Calculated properties

- In₂MgSe₄ [I4̄]: r2SCAN with spin-orbit coupling r²SCAN single-axis weight of the spin polarisation at the bottom of the conduction band 50 %, r2SCAN overall share of conduction-band-edge spins along a single axis 50 %, valley splitting at the valence band maximum (r2SCAN) 0.000 meV